DFT-r2SCAN gives Cs$_2$SICl$_3$Br$_2$ (Fmm2, No. 42) a mass per unit volume of 3.701 g/cm³, an avg. NN distance r$_{NN}$ of 2.746 angstrom, a lattice parameter along the a axis of 10.83 angstrom, a b-axis lattice constant of 10.98 angstrom, a unit-cell parameter c of 10.42 angstrom and an average distance between each Cl atom and its closest neighbour of 2.361 angstrom.
DFT-PBEsol predicts that Ta$_2$NbIr (P4/mmm, No. 123) has a DOS within ~0.2 eV of E$_F$ of 0.676 states/eV per atom, a Fermi velocity averaged over the Fermi surface of 4.411 10⁵ m/s, a G$_{Hill}$ of 91.55 GPa, a modulus of elasticity (Hill average) of 244.6 GPa, a c$_{11}$ of 359.7 GPa and a c$_{12}$ of 196.6 GPa.